Simulation summary

1. CsNaCd2Sb2 (P-3m1), Bi substituting for Sb, 1 in 8: GGA-PBEsol density of electronic states g(E) within roughly 0.4 eV on either side of the Fermi level 0.129 states/eV per atom
2. Al4 Ca5 (#12), Cd-for-Al substitution (next to 1 Al), 1 of 16 replaced: GGA-PBEsol density of electronic states g(E) within roughly 0.4 eV on either side of the Fermi level 0.769 states/eV per atom
3. La8Ge5Sn (I-4), neutral La vacancy (3-fold site), 28-atom cell: r2SCAN+D3(BJ)-ATM+SOC density of electronic states g(E) within roughly 0.4 eV on either side of the Fermi level 0.623 states/eV per atom
4. Zr5GaSn3 (P63/mcm), Hf substituting for Zr (8-fold site), 1 in 20: r²SCAN density of electronic states g(E) within roughly 0.4 eV on either side of the Fermi level 0.595 states/eV per atom
5. Ba2Au2Al6Si3 (I4mm), neutral Al vacancy (4-fold site), 26-atom cell: r²SCAN density of electronic states g(E) within roughly 0.4 eV on either side of the Fermi level 0.255 states/eV per atom
6. Mo3 Se7 Te1 Ti1 (#1): OFR2 density of electronic states g(E) within roughly 0.4 eV on either side of the Fermi level 0.398 states/eV per atom
7. Ba3 In1 O1 (#221): r2SCAN-L density of electronic states g(E) within roughly 0.4 eV on either side of the Fermi level 0.795 states/eV per atom
8. Hf1 Se2 Ta1 Te2 (#12): HISS density of electronic states g(E) within roughly 0.4 eV on either side of the Fermi level 0.342 states/eV per atom
9. Fe9 Ni1 Pt2 (#123), neutral Fe on the Pt site, 48-atom supercell: r²SCAN density of electronic states g(E) within roughly 0.4 eV on either side of the Fermi level 0.782 states/eV per atom, spin polarization near the Fermi level -67.52 %, total magnetic moment per cell 110.7 Bohr magnetons, highest spin magnetic moment among all atomic sites 2.986 Bohr magnetons
10. Ir3 Ni5 Si8 (#8), Pd-for-Ir substitution (6-fold site), 1 of 6 replaced: r2SCAN+SOC density of electronic states g(E) within roughly 0.4 eV on either side of the Fermi level 0.236 states/eV per atom
11. La1 Rh4 Sb3 Sr2 (#115), neutral vacant Sb site (4-fold site), 30-atom supercell: r2SCAN+SOC density of electronic states g(E) within roughly 0.4 eV on either side of the Fermi level 0.650 states/eV per atom
12. Al5 Co1 Cu2 Ru2 (#99), neutral Al on the Ru site (next to 8 Al, 1 Co and 5 Ru), 40-atom supercell: GGA-PBEsol density of electronic states g(E) within roughly 0.4 eV on either side of the Fermi level 0.298 states/eV per atom, spin polarization near the Fermi level 1.33 %, total magnetic moment per cell 1.679 Bohr magnetons, highest spin magnetic moment among all atomic sites 0.529 Bohr magnetons
13. RuIr3 (I4/mmm), Fe substituting for Ir (site 2 of 2), 1 in 24: rVV10 density of electronic states g(E) within roughly 0.4 eV on either side of the Fermi level 0.925 states/eV per atom, spin polarization near the Fermi level -0.32 %, highest spin magnetic moment among all atomic sites 2.189 Bohr magnetons
14. Pt2 Ti3 Zn1 (#51), vanadium-for-Ti substitution (next to 4 Pt, 4 Ti and 4 Zn), 1 of 12 replaced: HISS density of electronic states g(E) within roughly 0.4 eV on either side of the Fermi level 0.287 states/eV per atom, spin polarization near the Fermi level -8.13 %, highest spin magnetic moment among all atomic sites 2.437 Bohr magnetons
15. In1 La1 Sc1 (#129): GGA-PBEsol density of electronic states g(E) within roughly 0.4 eV on either side of the Fermi level 1.308 states/eV per atom
16. SrScAs (I4/mmm), Ba substituting for Sr, 1 in 10: r²SCAN density of electronic states g(E) within roughly 0.4 eV on either side of the Fermi level 0.979 states/eV per atom